{"compound": "TiMnIrSn", "space_group": "F-43m", "system": "neutral antisite Sn on the Mn sublattice (Sn_Mn), 32-atom cell", "method": "r2SCAN", "remark": "doubtful: the moment doesn't fit the electron count, so bands are partly filled on this k-mesh", "theoretical HOMO-LUMO energy gap ΔEHL [eV]": 0.000}